{"compound": "La2(SeO3)3", "space_group": "Pnma", "system": "at 300 K", "method": "r2SCAN", "median MFP of heat-carrying phonons [nm]": 10, "median speed of heat-carrying phonons [km/s]": 2.0, "median relaxation time of heat-carrying phonons [ps]": 3.9}
{"compound": "cadmium chromium selenide spinel", "system": "T = 600 K", "method": "r2SCAN", "median MFP of heat-carrying phonons [nm]": 65, "median speed of heat-carrying phonons [km/s]": 2.2, "median relaxation time of heat-carrying phonons [ps]": 21}
{"compound": "antiperovskite Mg3BiN", "system": "T = 600 K", "method": "r2SCAN", "median MFP of heat-carrying phonons [nm]": 12, "median speed of heat-carrying phonons [km/s]": 2.8, "median relaxation time of heat-carrying phonons [ps]": 5.0}
{"compound": "CsP7", "space_group": "Pbcm", "system": "T = 600 K", "method": "r²SCAN+rVV10", "median MFP of heat-carrying phonons [nm]": 2.6, "median speed of heat-carrying phonons [km/s]": 1.4, "median relaxation time of heat-carrying phonons [ps]": 1.9}
{"compound": "AgGeSbO5", "space_group": "C2/c", "system": "T = 300 K", "method": "r2SCAN", "median MFP of heat-carrying phonons [nm]": 8.1, "median speed of heat-carrying phonons [km/s]": 2.2, "median relaxation time of heat-carrying phonons [ps]": 3.3}
{"compound": "Ca2TiSn2O8", "space_group": "C2/m", "system": "T = 600 K", "method": "r2SCAN", "median MFP of heat-carrying phonons [nm]": 23, "median speed of heat-carrying phonons [km/s]": 3.3, "median relaxation time of heat-carrying phonons [ps]": 6.4}
{"compound": "ZnAlCrS4", "space_group": "Imma", "system": "at 600 K", "method": "r2SCAN", "median MFP of heat-carrying phonons [nm]": 74, "median speed of heat-carrying phonons [km/s]": 3.6, "median relaxation time of heat-carrying phonons [ps]": 19}
{"compound": "half-Heusler ZrCoBi", "system": "T = 300 K", "method": "r2SCAN", "median MFP of heat-carrying phonons [nm]": 60, "median speed of heat-carrying phonons [km/s]": 2.4, "median relaxation time of heat-carrying phonons [ps]": 23}
{"compound": "CuInMo2O8", "space_group": "C2/c", "system": "T = 600 K", "method": "r2SCAN", "median MFP of heat-carrying phonons [nm]": 5.4, "median speed of heat-carrying phonons [km/s]": 2.5, "median relaxation time of heat-carrying phonons [ps]": 2.0}
{"compound": "Sr2WN3", "space_group": "P-1", "system": "T = 600 K", "method": "r2SCAN", "median MFP of heat-carrying phonons [nm]": 12, "median speed of heat-carrying phonons [km/s]": 2.4, "median relaxation time of heat-carrying phonons [ps]": 4.2}
{"compound": "La2CoInO6", "space_group": "P21/c", "system": "T = 300 K", "method": "r²SCAN+U", "median MFP of heat-carrying phonons [nm]": 50, "median speed of heat-carrying phonons [km/s]": 2.9, "median relaxation time of heat-carrying phonons [ps]": 12}
{"compound": "CaBe2P2", "space_group": "P-3m1", "system": "T = 300 K", "method": "r2SCAN", "median MFP of heat-carrying phonons [nm]": 31, "median speed of heat-carrying phonons [km/s]": 3.8, "median relaxation time of heat-carrying phonons [ps]": 8.3}
{"compound": "Dy2OS2", "space_group": "Pnma", "system": "at 300 K", "method": "r2SCAN", "median MFP of heat-carrying phonons [nm]": 44, "median speed of heat-carrying phonons [km/s]": 2.2, "median relaxation time of heat-carrying phonons [ps]": 18}
{"compound": "Zr9S2", "space_group": "I41/amd", "system": "T = 300 K", "method": "r2SCAN", "median MFP of heat-carrying phonons [nm]": 61, "median speed of heat-carrying phonons [km/s]": 2.8, "median relaxation time of heat-carrying phonons [ps]": 20}
{"compound": "ScGaS3", "space_group": "Pnma", "system": "T = 600 K", "method": "r2SCAN", "median MFP of heat-carrying phonons [nm]": 43, "median speed of heat-carrying phonons [km/s]": 2.5, "median relaxation time of heat-carrying phonons [ps]": 16}
{"compound": "A15 Mo3Ge", "system": "T = 300 K", "method": "r2SCAN", "median MFP of heat-carrying phonons [nm]": 36, "median speed of heat-carrying phonons [km/s]": 2.9, "median relaxation time of heat-carrying phonons [ps]": 15}
{"compound": "stannite Cu2ZnSiS4", "space_group": "I-42m", "system": "at 600 K", "method": "r2SCAN", "median MFP of heat-carrying phonons [nm]": 76, "median speed of heat-carrying phonons [km/s]": 2.9, "median relaxation time of heat-carrying phonons [ps]": 20}
{"compound": "BaGeOF4", "space_group": "Pbcm", "system": "T = 600 K", "method": "r2SCAN", "median MFP of heat-carrying phonons [nm]": 4.6, "median speed of heat-carrying phonons [km/s]": 2.3, "median relaxation time of heat-carrying phonons [ps]": 2.1}
{"compound": "Ta2Te3", "space_group": "C2/m", "system": "T = 300 K", "method": "r²SCAN+rVV10", "median MFP of heat-carrying phonons [nm]": 66, "median speed of heat-carrying phonons [km/s]": 2.0, "median relaxation time of heat-carrying phonons [ps]": 30}
{"compound": "Ba3MgPtO6", "space_group": "R-3c", "system": "T = 300 K", "method": "r2SCAN", "median MFP of heat-carrying phonons [nm]": 34, "median speed of heat-carrying phonons [km/s]": 2.6, "median relaxation time of heat-carrying phonons [ps]": 12}
{"compound": "NbIrS4", "space_group": "Pmn21", "system": "T = 600 K", "method": "r²SCAN+rVV10", "median MFP of heat-carrying phonons [nm]": 32, "median speed of heat-carrying phonons [km/s]": 2.8, "median relaxation time of heat-carrying phonons [ps]": 11}
{"compound": "laffittite (AgHgAsS3)", "system": "T = 300 K", "method": "r2SCAN", "median MFP of heat-carrying phonons [nm]": 14, "median speed of heat-carrying phonons [km/s]": 1.4, "median relaxation time of heat-carrying phonons [ps]": 8.0}
{"compound": "CuSbTe2 (copper antimony ditelluride)", "space_group": "Pnma", "system": "T = 300 K", "method": "r²SCAN+rVV10", "median MFP of heat-carrying phonons [nm]": 34, "median speed of heat-carrying phonons [km/s]": 1.5, "median relaxation time of heat-carrying phonons [ps]": 21}
{"compound": "Mg4TiN4", "space_group": "P-1", "system": "T = 300 K", "method": "r2SCAN", "median MFP of heat-carrying phonons [nm]": 49, "median speed of heat-carrying phonons [km/s]": 5.0, "median relaxation time of heat-carrying phonons [ps]": 8.5}